Simulation summary

* stepped Rh(211) slab with one Zr-for-Rh substitution in its topmost atomic plane: BEEF-vdW on rescaled rev-vdW-DF2 geometries (remark: the same calculation in rev-vdW-DF2 missed its lab check on pure metals) substitution energy of Zr for Rh relative to bulk Zr and bulk Rh -2.35 eV, energy of the impurity at this site relative to the same kind of site 4.5 Å deep (negative means more stable here) -0.32 eV